Calculated properties

RPBE run on interstitial C at the asymmetric 31° grain boundary (-5 -3 4)/(-3 2 1) in θ-CuAl2, site ranked 31 of 95 from the most stable by a learned potential, 0.91 solute atoms per nm² (remark: not checked against measurements) finished: segregation energy E_seg referenced to the lowest-energy site in bulk CuAl2 (negative = favorable) = 0.22 eV
rev-vdW-DF2//r2SCAN+rVV10 run on amorphous SiO2 surface with an OH density of 4.1 nm⁻², reaction O-H* + Ru(acac)3 → O-Ru(acac)2* + Hacac (Ru(acac)3 = tris(acetylacetonato)ruthenium) at a full inhibitor layer of (dimethylamino)trimethylsilane (bound by SiMe3(NMe2) + H* → SiC3H9* + C2H7N; 2.8 per nm²), less one molecule per cell,, 1.45 nm² of surface per supercell (remark: not checked against measurements; one patch of a glass that a learned potential made; the slab has a lower form; the top may be a constrained point on the way into the layer) finished: transition-state energy referenced to the reactants at infinite separation = 1.23 eV
transition-state theory on optB88-vdW//r2SCAN+rVV10 run on clean W(110) surface, HfCl4 adsorbed on a full inhibitor layer of ethanethiol (bound by EtSH → C2H5S* + ½ H2; 6.1 per nm²), less one molecule per cell,, 1.48 nm² of surface per supercell (remark: not checked against measurements; it binds more strongly between the inhibitors; rates may be too high at low temperature; with estimated vibrations) finished: Arrhenius parameter Ea of molecular desorption at 250 °C = 0.37 eV, log10 of the rate coefficient for molecular desorption in s⁻¹ at 150 °C = 12.0, log10 of the rate coefficient for molecular desorption in s⁻¹ at 250 °C = 12.9
PBE0-D3(BJ)//ωB97X-D3(BJ) run on vapor-phase ligand metathesis of MoO2Br2 with SiH2I2 giving MoO2BrI and SiH2BrI (remark: not checked against measurements) finished: Δ‡H at 298 K (singlet PES, referenced to separated reactants) = 82.7 kJ mol⁻¹
r2SCAN+rVV10 run on unsupported 6-cation-layer ZrO2 (010) slab cleaved from the antipolar Pbca phase, -1.5% biaxially strained bare slab, indexed to a 10.1 × 5.3 × 5.1 Å cell (remark: this method missed its lab check) finished: cation layer 1–2 spacing change vs. bulk (layer 1 at surface, avg. of both sides) = -1.6 %, cation layer 2–3 spacing change vs. bulk (layer 1 at surface, avg. of both sides) = 0.7 %, cation layer 3–4 spacing change vs. bulk (layer 1 at surface, avg. of both sides) = -0.2 %
HSE06 on r2SCAN geometries run on amorphous In-Ga-Zn oxide (In:Ga:Zn = 5:1:3), O atom (bonded to 4 In; 3.89 Å from the defect) at an O vacancy (charge 0; the missing O was bonded to 3 In and 1 Zn; nearest metals In at 1.7 Å, In at 1.9 Å, Zn at 2.2 Å, In at 2.7 Å and In at 3.5 Å) (remark: such values missed their lab check; a learned potential made the glass) finished: ¹⁷O C_Q = 1.13 MHz
LDA run on polar Pca2₁ Hf0.5Zr0.5O2 containing Y on 6.25% of cation sites together with compensating O-site vacancies on 1.56% of O sites, stress-free cell, one SQS of composition Hf15Zr15Y2O63, uniform +P to -P reversal, polar ↔ spacer layers (remark: the same calculation in r2SCAN+rVV10 missed its lab check; real films switch at far lower fields) finished: intrinsic switching field from the maximum slope of the energy path, forward = 9.9 MV/cm, backward intrinsic coercive field (maximum-slope estimate from the switching path) = 8.2 MV/cm
ωB97M-V//ωB97X-D3(BJ) run on gaseous AgCl(NH3), name: amminechlorosilver finished: E(cation, optimized) − E(cation, neutral geometry) = -0.02 eV, energy of the optimised anion (weakly bound fragments) relative to the anion at the neutral geometry = -0.09 eV
ωB97M-V//ωB97X-D3(BJ) run on gas-phase reaction HfCpCl3 + Si(NH2)4 → Hf(NHSi(NH2)3)CpCl2 + HCl, second reactant: a molecular model of an amino group; surface modeled: silicon nitride (remark: not checked against measurements; the pair has a much lower bound form, so the molecule may stay on the site instead; the new group bends back onto the metal, which a surface may not allow) finished: enthalpy change from reactants to products at 298 K = 20.5 kJ mol⁻¹, reaction free energy ΔG at 100 °C and 1 bar = 39.0 kJ mol⁻¹, reaction free energy ΔG at 200 °C and 1 bar = 44.4 kJ mol⁻¹, reaction free energy ΔG at 300 °C and 1 bar = 49.8 kJ mol⁻¹, reaction free energy ΔG at 400 °C and 1 bar = 55.2 kJ mol⁻¹
ωB97M-V//ωB97X-D3(BJ) run on the gas-phase dissociative ionization e⁻ + CHClBr2 → CClBr2⁺ + H + 2 e⁻ finished: 0 K thermochemical threshold energy = 11.81 eV
r2SCAN+rVV10 run on SiH(NMe2)3 adsorbed on fluorinated α-Al2O3(0001), with 15.3 bridging F per nm², adsorbed as the whole molecule, 0.73 per square nanometre (remark: not checked against measurements) finished: E_slab+ads − E_slab − E_ads,free = -0.49 eV
ωB97X-D3(BJ) run on transition state of the gas-phase abstraction Ru(cymene)(tmm) + OH → Ru(cyclo[C(CH(CH2)(CH3))CHCHC(CH3)CHCH])(tmm) + H2O, doublet path; cymene: p-cymene, tmm: trimethylenemethane finished: absolute frequency of the imaginary mode = 1043 1/cm, sum of Hirshfeld atomic charges Σq over the fragment from reactant 1 = 0.14 e, net spin population on the first reactant fragment = 0.40
r2SCAN run on C [Fd-3m], La on C's site finished: Bader charge on La for defect charge state q = +2 = 1.59 e, Bader charge on La for defect charge state q = +1 = 1.55 e, Bader charge on La for defect charge state q = 0 = 1.50 e, Bader charge on La for defect charge state q = -1 = 1.47 e
r2SCAN run on strontium-doped ZrO2, antipolar orthorhombic phase (Pbca), 3.12% of cation sites doped, 1.56% of oxygen sites vacant as compensation, epitaxially strained to the (001) plane of the polar phase at 0% biaxial strain, in its own lowest-energy orientation, single Zr31SrO63 SQS (remark: not checked against measurements) finished: pseudocubic lattice parameter, shortest axis = 5.078 Å, intermediate pseudocubic lattice constant = 5.114 Å, pseudocubic long-axis length = 5.297 Å
r2SCAN+rVV10 run on antipolar orthorhombic (Pbca) ZrO2 with Gd on 6.25% of the cation sites and compensating vacancies on 1.56% of the O sites, clamped to the polar phase's (001) plane at -3% biaxial strain, in its own lowest orientation, one quasi-random Zr30Gd2O63 cell finished: Bader charge of Gd (average) = 2.19 e, Bader charge of Zr (average) = 2.68 e, Bader charge of O (average) = -1.35 e
harmonic transition-state theory on r2SCAN+rVV10//rev-vdW-DF2 run on elementary step MoCl4* + Si* ⟶ MoCl3* + SiCl* on Si-precovered Mo(110) at 10.7 Si per nm², slab area 1.12 × 10⁻¹⁴ cm² per cell (remark: the same calculation in rev-vdW-DF2 missed its lab check on clean surfaces' barriers; an adsorbed state may be short-lived; the saddle has no imaginary mode on a rigid slab; the surface itself rearranges; a lower minimum lies just before the saddle; may be too fast, as any rise to the separated fragments isn't counted) finished: log10(kf/s⁻¹) at 200 °C, per site at unit coverages = 8.7, log10(kf/s⁻¹) at 300 °C, per site at unit coverages = 9.2, log10(kf/s⁻¹) at 400 °C, per site at unit coverages = 9.5
optB88-vdW//rev-vdW-DF2 run on reaction Al(iPr-amd)* → Al* + iPr-amd* on Cu(111), iPr-amd: N,N'-diisopropylacetamidinate (remark: this method puts whole depositions too far uphill) finished: reaction energy E_rxn, non-interacting separate adsorbates = 1.81 eV
r2SCAN-D4//PBE0-D3(BJ) run on the gas-phase reaction GaMe2Cl + HF → GaMe2F + HCl finished: reaction enthalpy change, ΔH_rxn (298 K) = 23.0 kJ mol⁻¹
PBE0-D3(BJ)//ωB97X-D3(BJ) run on the gas-phase dissociation Ti(tBu)Cl3 → TiCl3 + tBu (remark: not checked against measurements) finished: bond dissociation energy at 0 K = 1.86 eV
r2SCAN+rVV10 run on polar orthorhombic ZrO2 (space group 29) with a cation-site Ce fraction of 6.25%, ε = -3% (biaxial), (111) film, Zr30Ce2O64 SQS supercell, uniform P reversal, oxygen moving across the cation planes via a Pbcm structure (remark: not checked against measurements) finished: ferroelectric switching barrier = 102.1 meV per formula unit, energy difference between the reversed and initial states at fixed dopant positions = 7.5 meV per formula unit, Ps = ΔP/2 along the c axis = 65.2 μC cm⁻², out-of-plane component of the spontaneous polarization (Ps) = 39.4 μC cm⁻²
r2SCAN+rVV10 run on polar orthorhombic (Pca21) HfO2 with Ta on 6.25% of the cation sites and N on 3.12% of the anion sites, zero stress, one Hf30Ta2O62N2 special quasirandom structure (SQS) finished: Born effective charge Z* of Ta (average) = 6.10 e, Born effective charge Z* of Hf (average) = 5.22 e, Born effective charge Z* of O (average) = -2.62 e, Born effective charge Z* of N (average) = -3.21 e
r2SCAN run on amorphous-phase InGaZnO4, In atom (bonded to 5 O; to 6 O without the defect; 2.44 Å from the defect) at an O vacancy (charge 0; the missing O was bonded to 2 In and 2 Zn; nearest metals In at 1.4 Å, Zn at 1.8 Å, In at 2.4 Å, Zn at 2.8 Å and In at 3.8 Å) (remark: such values missed their lab check, which had only other elements; a learned potential made the glass; the sign means little, as η is near 1) finished: ¹¹⁵In C_Q = 208 MHz, quadrupolar asymmetry = 0.94
r2SCAN molecular dynamics run on bare Al(100), recoil ejection of Al from the surface, kick 25° from the outward normal at a random open azimuth to the Al atom, which has 8 Al-Al bonds to the surface and is outermost, 1.27 nm² cell at 0 K (remark: this method missed its lab check on differences between elements' cohesive energies) finished: threshold energy for recoil ejection = 5.63 eV, threshold recoil energy normalized to the frozen-atom removal energy = 1.34
r2SCAN + Boltzmann transport run on MnP-type NiSi(010) with one F adatom per surface cell, 114 Å² surface supercell (remark: this method missed its lab check on pure metals) finished: 1 - p (0 for a specular surface) = 0.566, one surface's contribution to (ρ − ρ0)d in a thick film, averaged over all current directions = 12.28 μΩ cm nm, resistivity size-effect coefficient per surface, Δρ × t, thick-film limit, transport along [100] = 8.94 μΩ cm nm, resistivity size-effect coefficient per surface, Δρ × t, thick-film limit, transport along [001] = 15.61 μΩ cm nm, σ_diff per defect = 19.8 Å², added resistivity × thickness versus the clean surface, scaled to one defect per nm² = 4.28 μΩ cm nm